r2SCAN gives a self-trapped electron in AgZn2InS4 in I-42m (remark: no self-trapped carrier was found) a polaron stabilization energy of 0.00 eV.
r2SCAN gives a hole trapped by its own lattice distortion in Be2ZnS3 in Fdd2 (remark: no self-trapped carrier was found) a polaron stabilization energy of 0.00 eV.
r2SCAN predicts that a hole trapped by its own lattice distortion in La2SrO4 in Fd-3m has a polaron stabilization energy of 0.55 eV.
r2SCAN+rVV10 predicts that electron self-trapping in Cd4Te2SeS in I-42m (remark: no self-trapped carrier was found) has a polaron stabilization energy of 0.00 eV.
r2SCAN+rVV10 gives a self-trapped electron in KInBr3 in P-3 a polaron stabilization energy of 0.42 eV, a trap level below the conduction band edge of 1.26 eV, a distortion energy E_dist of 0.84 eV and an activation energy for hopping of 0.18 eV.
r2SCAN gives a hole trapped by its own lattice distortion in InScCu2O4 in P-3m1 (remark: no self-trapped carrier was found) a polaron stabilization energy of 0.00 eV.
r2SCAN gives electron self-trapping in SnIn2ZnP4 in I-42m (remark: no self-trapped carrier was found) a polaron stabilization energy of 0.00 eV.
r2SCAN predicts that electron self-trapping in CuLa3SiS7 in P63 (remark: no self-trapped carrier was found) has a polaron stabilization energy of 0.00 eV.
r2SCAN gives a self-trapped hole in NaCuZrS3 in Cmcm (remark: no self-trapped carrier was found) a polaron stabilization energy of 0.00 eV.
r2SCAN+rVV10 predicts that electron self-trapping in ScAgP2Se6 in P-31c (remark: the carrier may be free) has a polaron stabilization energy of 0.15 eV, a trap level below the conduction band edge of 0.72 eV and a distortion energy E_dist of 0.57 eV.
r2SCAN+rVV10 gives a hole trapped by its own lattice distortion in RbSbS2 in P-1 a polaron stabilization energy of 0.34 eV, an Et − Ev of 0.98 eV, a distortion energy E_dist of 0.64 eV and an activation energy for hopping of 0.12 eV.
r2SCAN+rVV10 gives electron self-trapping in Sr3P4 in Fdd2 (remark: no self-trapped carrier was found) a polaron stabilization energy of 0.00 eV.
r2SCAN predicts that electron self-trapping in In2BaO4 in P21/c (remark: no self-trapped carrier was found) has a polaron stabilization energy of 0.00 eV.
r2SCAN gives a hole trapped by its own lattice distortion in anorthite (Al2CaSi2O8) in P-1 a polaron stabilization energy of 1.08 eV, an Et − Ev of 2.73 eV and a distortion energy E_dist of 1.65 eV.
r2SCAN predicts that electron self-trapping in BaSi2P2 in P42mc (remark: no self-trapped carrier was found) has a polaron stabilization energy of 0.00 eV.
r2SCAN+rVV10 predicts that a hole trapped by its own lattice distortion in AlGaInSb3 in Imm2 (remark: no self-trapped carrier was found) has a polaron stabilization energy of 0.00 eV.
r2SCAN gives a hole trapped by its own lattice distortion in CsSbF4 in Pbam a polaron stabilization energy of 1.67 eV, an Et − Ev of 3.46 eV, a distortion energy E_dist of 1.79 eV and an activation energy for hopping of 0.61 eV.
r2SCAN predicts that a hole trapped by its own lattice distortion in Zn2YLaAs2O2 in P4mm (remark: no self-trapped carrier was found) has a polaron stabilization energy of 0.00 eV.
r2SCAN predicts that a self-trapped hole in RhSnS in P21/c (remark: no self-trapped carrier was found) has a polaron stabilization energy of 0.00 eV.
r2SCAN+rVV10 gives electron self-trapping in ThSrBr6 in Pmma a polaron stabilization energy of 0.39 eV, a trap level below the conduction band edge of 0.89 eV and a distortion energy E_dist of 0.50 eV.
r2SCAN+rVV10 gives electron self-trapping in ordered Mg0.2Cd0.8S in I-4 (remark: no self-trapped carrier was found) a polaron stabilization energy of 0.00 eV.
r2SCAN+rVV10 gives a self-trapped electron in β-SnS in Cmcm (remark: By its imaginary polar vibration the perfect crystal would distort at 0 K, and these numbers are for the undistorted form; no self-trapped carrier was found) a polaron stabilization energy of 0.00 eV.
r2SCAN+rVV10 gives a hole trapped by its own lattice distortion in AlInCu2Te4 in I-42m (remark: no self-trapped carrier was found) a polaron stabilization energy of 0.00 eV.
r2SCAN+rVV10 predicts that electron self-trapping in AgYTe2 in P-421m (remark: no self-trapped carrier was found) has a polaron stabilization energy of 0.00 eV.